LAK run on Ba2BO3Br (space group P321) finished: ΔHf = -2.91 eV atom⁻¹
DFT-HSE06 run on Ag2Al3 (space group I4/mmm) finished: ΔHf = 0.04 eV atom⁻¹
DFT-r2SCAN run on NbW2Ge2Si4 (space group Fmm2) finished: ΔHf = -0.21 eV atom⁻¹
DFT-HSE06 run on AuAlGeSe4 (space group I-4) finished: ΔHf = -0.49 eV atom⁻¹
AM05 run on Ba2UMnS6 (space group Fm-3m) (remark: doubtful: it includes the strain energy of another functional's geometry) finished: ΔHf = -1.40 eV atom⁻¹
DFT-PBEsol run on Cr3Sn (space group Pm-3n) finished: ΔHf = 0.22 eV atom⁻¹
DFT-HSE06 run on Ti3TaNb2GeSi2 (space group Cm) (remark: doubtful: it includes the strain energy of another functional's geometry) finished: ΔHf = -0.71 eV atom⁻¹
DFT-r2SCAN run on Sr3Cr2S8 (space group R-3m) finished: ΔHf = -1.31 eV atom⁻¹
RPA@r2SCAN run on Ag2Al2GeO6 (space group C2/m) (remark: doubtful: it includes the strain energy of another functional's geometry) finished: ΔHf = -2.04 eV atom⁻¹
DFT-PBEsol run on YAl5B2N8 (space group P3m1) finished: ΔHf = -1.10 eV atom⁻¹
WC run on CdPb3S3Se (space group R3m) (remark: doubtful: it includes the strain energy of another functional's geometry) finished: ΔHf = -0.61 eV atom⁻¹
optB88-vdW run on Ti5Ru6Al (space group Immm) (remark: doubtful: it includes the strain energy of another functional's geometry) finished: ΔHf = -0.78 eV atom⁻¹
PET-OMat-S (machine-learned potential) run on Cr3Re4 (space group I4/mmm) finished: ΔHf = 0.08 eV atom⁻¹
rVV10 run on C8H8OSe2 (space group P-1) finished: ΔHf = -0.14 eV atom⁻¹
DFT-HSE06 run on AgCuAuSn (space group Pmmm) (remark: doubtful: it includes the strain energy of another functional's geometry) finished: ΔHf = -0.01 eV atom⁻¹
r2SCAN+SOC run on Zr4SSe6Te (space group P3m1) (remark: doubtful: it includes the strain energy of another functional's geometry) finished: ΔHf = -1.54 eV atom⁻¹
LAK run on Pb2IrO4 (space group I4/mmm) (remark: doubtful: it includes the strain energy of another functional's geometry) finished: ΔHf = -1.08 eV atom⁻¹
MACE-MPA-0+D3(BJ) (machine-learned potential) run on C6H12Bi2O8 (space group P-1) (remark: doubtful: it relaxed to a cell whose proportions differ from the given one's by over 8%) finished: ΔHf = -0.66 eV atom⁻¹
DFT (LDA) run on AuGa (space group Pnma) (remark: doubtful: it includes the strain energy of another functional's geometry) finished: ΔHf = -0.25 eV atom⁻¹
BEEF-vdW run on LaInHgTe3 (space group Cmcm) (remark: doubtful: it includes the strain energy of another functional's geometry) finished: ΔHf = -0.73 eV atom⁻¹
r2SCAN+SOC run on Pd2Cd (space group C2/m) finished: ΔHf = -0.37 eV atom⁻¹
DFT-PBEsol run on FeIr2Al4 (space group I4/mmm) finished: ΔHf = -0.63 eV atom⁻¹
LAK run on Ni8PdAu3 (space group P-6m2) (remark: doubtful: it includes the strain energy of another functional's geometry) finished: ΔHf = 0.24 eV atom⁻¹
DFT-HSE06 run on RaPbCl6 (space group R-3) finished: ΔHf = -1.39 eV atom⁻¹